DFT results

| Crystal | Method | Remark | Result |
|---|---|---|---|
| strontium chloride (111) deposited on Sr3Sn2O7 (100) | r2SCAN+rVV10 with HSE06 band edges | - | band offset VBM(SrCl2) − VBM(Sr3Sn2O7) -1.82 eV; band offset CBM(SrCl2) − CBM(Sr3Sn2O7) 0.693 eV |
| Sr5Si3/SiGe (110) interface | r2SCAN with HSE06 band edges | - | Ec − EF at the interface 0.770 eV; EF − Ev at the interface 0.265 eV |
| Cu2CdSiS4 (010) deposited on hexagonal zinc sulfide (10-10) [4H polytype] | r2SCAN+rVV10 with HSE06 band edges | - | band offset VBM(Cu2CdSiS4) − VBM(ZnS) 0.569 eV; band offset CBM(Cu2CdSiS4) − CBM(ZnS) -0.515 eV |
| P4/nmm NdOCl(001) on I-42d CuInSe2(110) | r2SCAN+rVV10 with HSE06 band edges | 4f levels left out | band offset VBM(NdOCl) − VBM(CuInSe2) -2.59 eV; band offset CBM(NdOCl) − CBM(CuInSe2) 2.61 eV |
| film of lead (111) on yttrium fluoride (111) (β-YF3 structure) | r2SCAN+rVV10 | this method failed a lab check: a work of adhesion's change between two substrates | work of separation W_sep 0.330 J m⁻²; work of adhesion (capped at twice the metal surface energy) 0.329 J m⁻²; contact angle θ 107 deg |
| GaAs/Zn0.4375Cd0.5625S on GaAs(110) | HSE06 with spin–orbit coupling | - | band offset VBM(GaAs) − VBM(Zn0.4375Cd0.5625S) 1.52 eV; calculated Eg(GaAs) 1.30 eV; calculated Eg(Zn0.4375Cd0.5625S) 2.50 eV |
| magnesium (0001) on a BaSiN2 (010) substrate | r2SCAN+rVV10 | - | shortest interatomic distance across the interface 4.09 Å; interface dipole potential 2.02 eV |
| Fm-3m PbS(100) on Pnnm CaCl2(010) | r2SCAN+rVV10 | - | work of separation W_sep 0.349 J m⁻²; shortest interatomic distance across the interface 2.81 Å; interface dipole potential -1.71 eV |